- W6C5 (110) surface (No. 12), film thickness 13.1 Å: DFT (PBE) (remark: doubtful: it includes the strain energy of another functional's geometry) surface energy σ 2.19 J m-2
- Hf3Ge2 (100) surface (No. 127), film thickness 10.7 Å: DFT-LDA (remark: doubtful: it includes the strain energy of another functional's geometry) surface energy σ 2.50 J m-2
- ZrSi2-type HfSi2 (001) surface, film thickness 7.3 Å: DFT (PBE) (remark: doubtful: it includes the strain energy of another functional's geometry) surface energy σ 1.49 J m-2
- Zr3N2 (R-3c), (0001) surface, 10.5 Å film: PET-MAD-S 1.6 (machine-learned potential) surface energy σ 2.58 J m-2
- Cd2SnO4 (010) surface (No. 55), film thickness 14.9 Å: DFT-LDA (remark: doubtful: it includes the strain energy of another functional's geometry) surface energy σ 1.31 J m-2
- hcp Ag (P63/mmc), (10-10) surface, 7.4 Å film: WC (remark: doubtful: it includes the strain energy of another functional's geometry) surface energy σ 1.02 J m-2; vs experiment: Ag (Fm-3m): mean surface energy 1.14 J/m²
- ordered W0.5Mo0.5 (010) surface (No. 25), film thickness 15.6 Å: DFT (PBEsol) surface energy σ 3.34 J m-2
- CoPdNi (100) surface (No. 107), film thickness 5.3 Å: PET-OMat-S (machine-learned potential) surface energy σ 1.94 J m-2
- B20 CrSi (001) surface, film thickness 6.8 Å: r2SCAN meta-GGA (remark: doubtful: it includes the strain energy of another functional's geometry) surface energy σ 2.22 J m-2
- Al2Cu (Cmcm), (010) surface, 5.8 Å film: PBE+D3 (remark: doubtful: it includes the strain energy of another functional's geometry) surface energy σ 1.54 J m-2
- zinc blende BP (110) surface, film thickness 9.6 Å: r2SCAN meta-GGA (remark: doubtful: it includes the strain energy of another functional's geometry) surface energy σ 2.11 J m-2
- RuIr (P-6m2), (11-20) surface, 6.8 Å film: DFT (PBEsol) surface energy σ 3.71 J m-2
- ordered Mg0.8Zn0.2O (100) surface (No. 12), film thickness 8.6 Å: DFT (PBEsol) surface energy σ 3.13 J m-2
- AgCrTe2 (11-20) surface (No. 164), film thickness 4.2 Å: AM05 (remark: doubtful: it includes the strain energy of another functional's geometry) surface energy σ 0.30 J m-2
- FeCoB (110) surface (No. 69), film thickness 3.5 Å: MACE-MPA-0 (machine-learned potential) surface energy σ 2.62 J m-2
- Zr2Ti2NbN5 (100) surface (No. 12), film thickness 4.5 Å: DFT (PBE) surface energy σ 2.39 J m-2
- ordered In0.5Al0.5N (11-20) surface (No. 156), film thickness 8.3 Å: DFT (PBEsol) surface energy σ 1.51 J m-2
- YGaAlN3 (100) surface (No. 4), film thickness 5.1 Å: SevenNet-0 (machine-learned potential) surface energy σ 1.38 J m-2
- GaAl2N3 (11-20) surface (No. 164), film thickness 5.8 Å: r2SCAN meta-GGA surface energy σ 2.81 J m-2
- TaW (010) surface (No. 65), film thickness 9.1 Å: DFT (PBEsol) surface energy σ 2.97 J m-2
- Hf3CoPd2Ge3 (010) surface (No. 38), film thickness 5.9 Å: DFT-LDA (remark: doubtful: it includes the strain energy of another functional's geometry) surface energy σ 2.51 J m-2
- FeCoNi (I4mm), (100) surface, 3.7 Å film: DFT (PBE) surface energy σ 2.35 J m-2
- CrNbO4 (100) surface (No. 119), film thickness 7.7 Å: r2SCAN meta-GGA (remark: doubtful: it includes the strain energy of another functional's geometry) surface energy σ 0.83 J m-2
- dreyerite (BiVO4), (110) surface plane, film thickness 10.5 Å: vdW-DF (remark: doubtful: it includes the strain energy of another functional's geometry) surface energy σ 0.66 J m-2
- AgAuSn (100) surface (No. 107), film thickness 7.3 Å: PET-OMat-S (machine-learned potential) surface energy σ 0.61 J m-2
- TaMoN2 (100) surface (No. 44), film thickness 7.2 Å: DFT (PBEsol) surface energy σ 2.87 J m-2
- AuAlC2N4 (C2/m), (010) surface, 7.9 Å film: DFT (PBE) surface energy σ 0.10 J m-2
- awaruite (Ni3Fe), (111) surface plane, film thickness 6.1 Å: revPBE (remark: doubtful: it includes the strain energy of another functional's geometry) surface energy σ 1.82 J m-2
- BiSbSe3 (100) surface (No. 62), film thickness 17.4 Å: PET-OMat-S (machine-learned potential) surface energy σ 0.03 J m-2
- MnVBi2 (11-20) surface (No. 164), film thickness 8.4 Å: DFT (PBE) surface energy σ 0.74 J m-2
- ilmenite MgSnO3 (11-20) surface, film thickness 10.5 Å: rigid-ion Morse (force field) surface energy σ 1.93 J m-2
- rock salt ScN (001) surface (No. 225), film thickness 13.5 Å: DFT (PBE) surface energy σ 1.18 J m-2